First-principles data

Q: What does PBEsol give for Cu₄ZnHgSn₂Se₆Te₂ (space group Cm, no. 8) (uniaxial ε_[010] = +3%, ε⊥ = 0)?
A: The energy relative to the unstrained structure is 5.920 meV per atom and the uniaxial stress (tension positive) is 2.625 GPa.

Q: What does PBEsol give for alpha-Ga2O3 (space group R-3c) (+2.25% shear strain between [0001] and [11-20])?
A: The energy relative to the unstrained structure is 1.247 meV per atom and the τ is 1.806 GPa.

Task: estimate the PBEsol+D3 result for GeI₃ (space group R3̄, no. 148) (-3% (101̄0) biaxial strain).
Answer: energy relative to the unstrained structure 6.422 meV per atom and mean in-plane stress σ∥ (positive = tensile) -0.948 GPa

Q: What does PBEsol give for Pb₄MgS₃Se₂ (space group I4mm, no. 107) (under +3% shear between [100] and [001])?
A: The energy relative to the unstrained structure is 0.781 meV per atom and the τ is 0.324 GPa.

Task: estimate the r2SCAN result for Ge2Sb2Se5 (space group Cm) (+1.5% uniaxial strain along [100], other dimensions held) (remark: doubtful: the cells may differ in a second way, such as a distortion that only some of them made, so their differences needn't come from the stated change).
Answer: energy relative to the unstrained structure 1.564 meV per atom and uniaxial stress (tension positive) 0.064 GPa

Q: What does PET-OMat-S+D3(BJ) (machine-learned potential) give for Sn3GeO8 (space group Pmmm) (-1% biaxial strain in the (010) plane)?
A: The energy relative to the unstrained structure is 3.595 meV per atom and the mean in-plane stress σ∥ (positive = tensile) is -5.021 GPa.

Q: What does SevenNet-l3i5 (machine-learned potential) give for CaLa₂CoBi (space group Imma, no. 74) (+0.5% (001) biaxial strain)?
A: The energy relative to the unstrained structure is 0.249 meV per atom and the mean in-plane stress σ∥ (positive = tensile) is 0.248 GPa.

Q: What does SevenNet-0 (machine-learned potential) give for Zr₃IrCoNiAl₃ (space group P6̄, no. 174) (+3.6% equibiaxial strain in (0001), other strain components zero)?
A: The energy relative to the unstrained structure is 33.33 meV per atom and the mean in-plane stress σ∥ (positive = tensile) is 8.374 GPa.

Task: estimate the PET-MAD-S 1.6 (machine-learned potential) result for VS2 (space group P42/mnm) (+1.12% shear strain between [001] and [110]).
Answer: energy relative to the unstrained structure 0.536 meV per atom and τ 0.877 GPa

Task: estimate the PET-MAD-S 1.6 (machine-learned potential) result for Li₂RaGeSe₄ (space group I4̄2m, no. 121) (uniaxial strain ∥ [100]: -1.6%).
Answer: energy relative to the unstrained structure 0.736 meV per atom and uniaxial stress (tension positive) -0.559 GPa

Q: What does PET-MAD-S 1.6 (machine-learned potential) give for 15R-zinc(II) sulfide (+3% (0001) biaxial strain)?
A: The energy relative to the unstrained structure is 16.24 meV per atom and the mean in-plane stress σ∥ (positive = tensile) is 4.247 GPa.

Task: estimate the EAM (force field) result for Ti₄CoCu (space group P4/mmm, no. 123) (+0.5% (110) biaxial strain) (remark: doubtful: it relaxed to a cell whose proportions differ from the given one's by over 8%).
Answer: energy relative to the unstrained structure 0.506 meV per atom and mean in-plane stress σ∥ (positive = tensile) 1.031 GPa

Q: What does PET-OMat-S (machine-learned potential) give for Na2Ba2UO2S4 (space group P-1) (+1.5% biaxial strain in the (001) plane)?
A: The energy relative to the unstrained structure is 1.882 meV per atom and the mean in-plane stress σ∥ (positive = tensile) is 0.831 GPa.

Task: estimate the optPBE-vdW result for AgCuHgGeTe4 (space group I-4) (-0.8% uniaxial strain along [110]).
Answer: energy relative to the unstrained structure 0.234 meV per atom and uniaxial stress (tension positive) -0.290 GPa

Task: estimate the PET-OMat-S+D3(BJ) (machine-learned potential) result for Au₂CuAgIn₄Te₈ (space group Amm2, no. 38) (+2% (001) biaxial strain).
Answer: energy relative to the unstrained structure 2.885 meV per atom and mean in-plane stress σ∥ (positive = tensile) 0.726 GPa

Q: What does SevenNet-0 (machine-learned potential) give for SrSi2-type barium disilicide (+1.5% equibiaxial strain in (001), other strain components zero)?
A: The energy relative to the unstrained structure is 3.313 meV per atom and the mean in-plane stress σ∥ (positive = tensile) is 1.333 GPa.

Q: What does PBEsol give for Ba₃In₂As₂P₂ (space group Cm, no. 8) (+1.5% equibiaxial strain in (001), other strain components zero)?
A: The energy relative to the unstrained structure is 3.057 meV per atom and the mean in-plane stress σ∥ (positive = tensile) is 1.135 GPa.

Task: estimate the SevenNet-0 (machine-learned potential) result for TiAu₄ (space group I4/m, no. 87) (uniaxial strain ∥ [110]: -1.5%).
Answer: energy relative to the unstrained structure 0.397 meV per atom and uniaxial stress (tension positive) -0.487 GPa

Task: estimate the r2SCAN result for Al₄PAsSb₂ (space group Cm, no. 8) (uniaxial ε_[001] = +3%, ε⊥ = 0).
Answer: energy relative to the unstrained structure 8.690 meV per atom and uniaxial stress (tension positive) 3.599 GPa

Task: estimate the PET-MAD-S 1.6 (machine-learned potential) result for chalcopyrite-type CuPN₂ (+2.4% (001) biaxial strain).
Answer: energy relative to the unstrained structure 7.345 meV per atom and mean in-plane stress σ∥ (positive = tensile) 4.898 GPa

Task: estimate the PBEsol+D3 result for ordered GaTe₀.₅S₀.₅ (space group R3m, no. 160) (uniaxial strain ∥ [11̄00]: -2%).
Answer: energy relative to the unstrained structure 2.249 meV per atom and uniaxial stress (tension positive) -1.504 GPa

Task: estimate the MACE-MPA-0 (machine-learned potential) result for Sc₃Ni (space group Cmcm, no. 63) (-4.5% (001) biaxial strain).
Answer: energy relative to the unstrained structure 20.56 meV per atom and mean in-plane stress σ∥ (positive = tensile) -3.499 GPa

Task: estimate the GFN1-xTB (tight binding) result for TiVN₂ (space group R3̄m, no. 166) (uniaxial ε_[112̄0] = +2.4%, ε⊥ = 0).
Answer: energy relative to the unstrained structure 6.124 meV per atom and uniaxial stress (tension positive) 7.824 GPa

Task: estimate the PET-OMat-S (machine-learned potential) result for Pd₉CuSn₂ (space group P4/mmm, no. 123) (uniaxial strain ∥ [110]: +2%).
Answer: energy relative to the unstrained structure 1.798 meV per atom and uniaxial stress (tension positive) 1.772 GPa

Task: estimate the PET-OMAD-S (machine-learned potential) result for Nb₃Au₂ (space group I4/mmm, no. 139) (uniaxial ε_[001] = +3%, ε⊥ = 0).
Answer: energy relative to the unstrained structure 11.97 meV per atom and uniaxial stress (tension positive) 7.079 GPa

Task: estimate the PET-OMAD-S (machine-learned potential) result for HfGeSi₂O₈ (space group P3, no. 143) (+1.6% equibiaxial strain in (0001), other strain components zero).
Answer: energy relative to the unstrained structure 1.417 meV per atom and mean in-plane stress σ∥ (positive = tensile) 0.752 GPa

Q: What does LDA give for stannite Cu₂CdGeTe₄ (+2.4% equibiaxial strain in (001), other strain components zero)?
A: The energy relative to the unstrained structure is 11.60 meV per atom and the mean in-plane stress σ∥ (positive = tensile) is 2.740 GPa.

Q: What does CHGNet 0.3.0 (machine-learned potential) give for Pt₃Si (space group C2/m, no. 12) (+0.75% (001) biaxial strain)?
A: The energy relative to the unstrained structure is 0.091 meV per atom and the mean in-plane stress σ∥ (positive = tensile) is 0.337 GPa.

Q: What does MACE-MPA-0 (machine-learned potential) give for MgCdZn2O4 (space group R3m) (+3% biaxial strain in the (11-20) plane, other dimensions held)?
A: The energy relative to the unstrained structure is 17.50 meV per atom and the mean in-plane stress σ∥ (positive = tensile) is 6.562 GPa.

Q: What does PET-OMAD-S (machine-learned potential) give for Zr₃GeO₈ (space group I4̄2m, no. 121) (uniaxial strain ∥ [001]: -0.8%)?
A: The energy relative to the unstrained structure is 0.618 meV per atom and the uniaxial stress (tension positive) is -2.306 GPa.

Task: estimate the SevenNet-l3i5+D3(BJ) (machine-learned potential) result for AlGaTe2 (space group Cm) (-3% biaxial strain in the (001) plane).
Answer: energy relative to the unstrained structure 13.70 meV per atom and mean in-plane stress σ∥ (positive = tensile) -2.366 GPa

Q: What does PET-OMat-S (machine-learned potential) give for β-TaNO (under +0.75% shear between [001] and [010])?
A: The energy relative to the unstrained structure is 0.205 meV per atom and the τ is 0.825 GPa.